Calculated properties

r²SCAN predicts that ordered CuGa0.75Al0.25Se2 (space group P1) has a distance between the nearest copper and selenium atoms of 2.40 Å, a distance between the nearest aluminum and selenium atoms of 2.41 Å and a distance between the nearest gallium and selenium atoms of 2.43 Å. r²SCAN gives ordered W0.5Mo0.5O3 (space group Amm2) a distance between the nearest molybdenum and oxygen atoms of 1.73 Å and a distance between the nearest tungsten and oxygen atoms of 1.76 Å. r²SCAN predicts that AcVGe3 (space group P63/mmc) has a smallest germanium–germanium separation d_min of 2.60 Å, a distance between the nearest vanadium and germanium atoms of 2.63 Å and a distance between the nearest actinium and germanium atoms of 3.20 Å. r²SCAN predicts that Zn2SeS (space group R3m) has a distance between the nearest zinc and sulfur atoms of 2.33 Å and a distance between the nearest zinc and selenium atoms of 2.42 Å. r²SCAN+rVV10 predicts that Sr2RhCu (space group R3m) has a distance between the nearest rhodium and copper atoms of 2.45 Å, a distance between the nearest strontium and copper atoms of 3.14 Å and a distance between the nearest strontium and rhodium atoms of 3.14 Å. r²SCAN+rVV10 predicts that Ca3Ni (space group Cmcm) has a distance between the nearest calcium and nickel atoms of 2.85 Å. r²SCAN gives GeV4Se8 (space group I-4m2) a distance between the nearest vanadium and selenium atoms of 2.40 Å and a distance between the nearest germanium and selenium atoms of 2.45 Å. r²SCAN+rVV10 predicts that SrIrSi (space group P4/nmm) has a distance between the nearest iridium and silicon atoms of 2.39 Å and a distance between the nearest strontium and silicon atoms of 3.22 Å. r²SCAN+rVV10 predicts that TaS3 (space group C2/m) has a smallest sulfur–sulfur separation d_min of 2.09 Å and a distance between the nearest tantalum and sulfur atoms of 2.45 Å. r²SCAN+U gives BaGd2CoO5 (space group Immm) a distance between the nearest cobalt and oxygen atoms of 1.89 Å, a distance between the nearest gadolinium and oxygen atoms of 2.28 Å and a distance between the nearest barium and oxygen atoms of 2.92 Å. r²SCAN+rVV10 gives TaNS (space group R-3m) a distance between the nearest tantalum and nitrogen atoms of 2.07 Å and a distance between the nearest tantalum and sulfur atoms of 2.55 Å. r²SCAN gives Sc5SiO5 (space group C2/m) a distance between the nearest scandium and oxygen atoms of 1.95 Å and a distance between the nearest scandium and silicon atoms of 2.36 Å. r²SCAN gives Ba2Ti3O8 (space group C2/m) a distance between the nearest titanium and oxygen atoms of 1.92 Å and a distance between the nearest barium and oxygen atoms of 2.55 Å. r²SCAN+rVV10 predicts that β-GeS2 (space group P21/c) has a distance between the nearest germanium and sulfur atoms of 2.21 Å. r²SCAN gives Ni2FeO4 (space group Fd-3m) a distance between the nearest iron and oxygen atoms of 1.90 Å and a distance between the nearest nickel and oxygen atoms of 1.98 Å. r²SCAN gives Sc5Hf3N8 (space group R-3m) a distance between the nearest hafnium and nitrogen atoms of 2.23 Å and a distance between the nearest scandium and nitrogen atoms of 2.25 Å. r²SCAN predicts that HfZrO4 (space group P21) has a distance between the nearest hafnium and oxygen atoms of 2.03 Å and a distance between the nearest zirconium and oxygen atoms of 2.04 Å. r²SCAN+rVV10 gives Cd4TeSe3 (space group Pmm2) a distance between the nearest cadmium and selenium atoms of 2.64 Å and a distance between the nearest cadmium and tellurium atoms of 2.79 Å. r²SCAN+rVV10 gives C9H6N3O7Tb (space group P-1) a distance between the nearest terbium and oxygen atoms of 2.32 Å. r²SCAN+U+rVV10 gives CrH2P3O10·2H2O (space group P2/c) a distance between the nearest hydrogen and oxygen atoms of 0.97 Å, a distance between the nearest phosphorus and oxygen atoms of 1.50 Å and a distance between the nearest chromium and oxygen atoms of 1.95 Å. r²SCAN+rVV10 predicts that K2AgAs3Se6 (space group P21/c) has a distance between the nearest arsenic and selenium atoms of 2.33 Å, a distance between the nearest silver and selenium atoms of 2.63 Å and a distance between the nearest potassium and selenium atoms of 3.32 Å. r²SCAN+rVV10 predicts that TaIrSe4 (space group Cm) has a distance between the nearest tantalum and selenium atoms of 2.45 Å and a distance between the nearest iridium and selenium atoms of 2.50 Å. r²SCAN+rVV10 predicts that ZrTe2S (space group P21/m) has a distance between the nearest zirconium and sulfur atoms of 2.58 Å and a smallest tellurium–tellurium separation d_min of 2.77 Å. r²SCAN gives La7GdO12 (space group I212121) a distance between the nearest gadolinium and oxygen atoms of 2.31 Å and a distance between the nearest lanthanum and oxygen atoms of 2.40 Å.